Simulation summary

Sr₄FeNbO₈ [Cmmm, no. 65] | r2SCAN+U | average electron effective mass 1.70 m_0
LiHgCl3 [Cmc21] | r2SCAN+rVV10 shifted to the HSE06 gap | n (E ∥ a, λ = 589 nm) 1.93 | n (E ∥ b, λ = 589 nm) 1.94 | refractive index n_c at 589 nm 1.95
V₃AuC₂ [P6₃/mmc, no. 194] | r²SCAN | Fermi-level density of states 0.82 per eV per atom
Ba₂SnTe₄ [P2₁/c, no. 14] | r2SCAN+rVV10 | energy above the convex hull 16 meV per atom | energy of cohesion 3.86 eV atom⁻¹ | theoretical density 5.49 g/cm3 | ΔE_f with SOC -1.295 eV atom⁻¹
Ca2GaAl3 [Pmm2] | r²SCAN | modulus of rigidity 35.8 GPa | elastic modulus 84.5 GPa | ν 0.18 | theoretical density 2.80 g/cm3 | bulk modulus 32.5 GPa | universal anisotropy index (5G_V/G_R + K_V/K_R − 6) 3.5
CrF₅ [Pbcm, no. 57] | r2SCAN+U+rVV10 shifted to the HSE06 gap | threshold energy for direct absorption of 1 per micrometer 3.46 eV | computed optical absorption onset relative to E_g 0.35 eV | threshold energy for direct absorption of 10 per micrometer 4.88 eV | direct contribution to the absorption coefficient at 589 nm 0.00 per μm | maximum theoretical PV efficiency for a 0.5-micrometer-thick absorber (direct absorption only) 0.8 %
Na₂Li₂ZrSe₄ [C2/m, no. 12] | r²SCAN | E_f -1.45 eV atom⁻¹
LaIr₂Sn₂ [P4/nmm, no. 129] | r²SCAN | single-crystal elastic constant C11 184 GPa | single-crystal elastic constant C12 104 GPa | single-crystal elastic constant C13 115 GPa | single-crystal elastic constant C33 206 GPa | single-crystal elastic constant C44 36.0 GPa | single-crystal elastic constant C66 41.1 GPa
Fr₂KYF₆ [Fm3̄m, no. 225] | r²SCAN | E_f -3.57 eV atom⁻¹
TbDyAg₂S₄ [Cmm2, no. 35] | r²SCAN | electron effective mass along the c axis 0.41 m_0 | conduction-band effective mass along a 0.52 m_0 | electron effective mass along [010] 0.67 m_0
Zr₂AgAu₂ [P4/mbm, no. 127] | r²SCAN | N(E_F) including spin-orbit coupling 0.62 per eV per atom
Ba₄Y₂Cu₅PdO₁₄ [Fmmm, no. 69] | HSE | largest magnitude of the magnetisation integrated over one Cu-centred atomic sphere 0.68 μ_B | largest magnitude of the magnetisation integrated over one Pd-centred atomic sphere 0.33 μ_B | largest magnitude of the magnetisation integrated over one O-centred atomic sphere 0.15 μ_B